{"formula": "Mo((CH3)3CN)2Cl2 adsorbed on Mo(110)", "xc": "rev-vdW-DF2", "remark": "some starts fell apart, so it may be short-lived", "nearest-neighbor distance from adsorbate Mo to surface Mo [Å]": 2.55, "shortest N–Mo bond length between adsorbate and surface [Å]": 1.99, "shortest Cl–Mo bond length between adsorbate and surface [Å]": 2.55, "longest intra-adsorbate C-C bond length [Å]": 1.54, "maximum Mo-N bond length within the adsorbate [Å]": 1.95, "C–N bond length in the adsorbate [Å]": 1.47}